Simulation summary

Calculations on the reaction RuCpEt(CO)2 → Ru(C5H5)(CO)2* + Et* (RuCpEt(CO)2 = dicarbonyl(cyclopentadienyl)(ethyl)ruthenium) at a full inhibitor layer of acetic acid (bound by AcOH → C2H3O2* + ½ H2; 5.6 per nm²) on bare TiN(100) surface (1.78 nm² cell, gas at 10 Pa) with transition-state theory on optB88-vdW//r2SCAN+rVV10 (remark: not checked against measurements; a product has no bond to the surface, and might desorb; an unconfirmed saddle; other bonds change too; with estimated vibrations) yield a log10 of the reverse rate constant in s⁻¹ at 250 °C of 9.3.